First-principles data

With r2SCAN on r2SCAN+rVV10 geometries, we obtain for 2H-MoTe2 (P63/mmc) with Nb on 4.17% of the Mo sites (5.4×10²⁰ cm⁻³) (bulk layered crystal, periodic array of neutral dopants, at the undoped r2SCAN+rVV10 lattice, no spin-orbit coupling) (remark: not checked against measurements) a Fermi level depth below the valence band maximum (undoped host, rigid-band approximation, same hole concentration) of 0.139 eV and a DOS(EF) of the pristine host under equivalent rigid-band hole doping of 8.1e+21 per eV per cm³. With TASK on r2SCAN geometries, we obtain for BP (F-43m) with C on 6.25% of the P sites (2.7×10²¹ cm⁻³) (periodic array of neutral dopants, at the undoped r2SCAN lattice, no spin-orbit coupling) (remark: not checked against measurements) a hole Fermi energy (Ev − EF) with the acceptors replaced by host atoms and their holes compensated by jellium of 0.622 eV. Calculations on InSb (F-43m) with Zn on 1.56% of the In sites (2.3×10²⁰ cm⁻³) (periodic array of neutral dopants, at the undoped r2SCAN+rVV10 lattice, no spin-orbit coupling) with TASK on r2SCAN geometries (remark: not checked against measurements) yield a Fermi level depth below the valence band maximum (undoped host, rigid-band approximation, same hole concentration) of 0.134 eV and a DOS(EF) of the pristine host under equivalent rigid-band hole doping of 2.6e+21 per eV per cm³. With r²SCAN, we obtain for Mg-substituted GaP (F-43m, 1.56% Mg occupancy on the Ga site, 3.9×10²⁰ cm⁻³) (periodic array of neutral dopants, at the undoped r2SCAN lattice, no spin-orbit coupling) (remark: not checked against measurements) a Fermi level depth below the valence band maximum (undoped host, rigid-band approximation, same hole concentration) of 0.137 eV and a DOS(EF) of the pristine host under equivalent rigid-band hole doping of 4.3e+21 per eV per cm³. Calculations on Si3Ge (P-4m2) with Tl on 1.04% of the Si sites (3.8×10²⁰ cm⁻³) (ordered alloy, periodic array of neutral dopants, site beside 2 Si and 2 Ge, at the undoped r2SCAN lattice, site symmetry mm2, no spin-orbit coupling) with r²SCAN (remark: not checked against measurements; another form is close in energy, and other methods may prefer it) yield a Fermi level depth below the valence band maximum (undoped host, rigid-band approximation, same hole concentration) of 0.187 eV and a DOS(EF) of the pristine host under equivalent rigid-band hole doping of 3.4e+21 per eV per cm³. With TASK on r2SCAN+rVV10 geometries, we obtain for 2H-MoTe2:Ta (P63/mmc, [Ta] = 2.6×10²⁰ cm⁻³, 2% of Mo sites) (bulk layered crystal, periodic array of neutral dopants, at the undoped r2SCAN+rVV10 lattice, no spin-orbit coupling) (remark: not checked against measurements) a Fermi level depth below the valence band maximum (undoped host, rigid-band approximation, same hole concentration) of 0.090 eV and a DOS(EF) of the pristine host under equivalent rigid-band hole doping of 5.7e+21 per eV per cm³. Calculations on Hg-substituted InP (F-43m, 3.12% Hg occupancy on the In site, 6.1×10²⁰ cm⁻³) (periodic array of neutral dopants, at the undoped r2SCAN+rVV10 lattice, no spin-orbit coupling) with HSE06 on r2SCAN geometries (remark: not checked against measurements) yield a Fermi level depth below the valence band maximum (undoped host, rigid-band approximation, same hole concentration) of 0.182 eV and a DOS(EF) of the pristine host under equivalent rigid-band hole doping of 5.1e+21 per eV per cm³. With TASK on r2SCAN geometries, we obtain for Ge-substituted AlSb (F-43m, 1.56% Ge occupancy on the Sb site, 2.7×10²⁰ cm⁻³) (periodic array of neutral dopants, at the undoped r2SCAN+rVV10 lattice, no spin-orbit coupling) (remark: not checked against measurements) an EV − EF of 0.113 eV and a height of the conduction-band minimum (CBM) above the Fermi energy of 2.168 eV.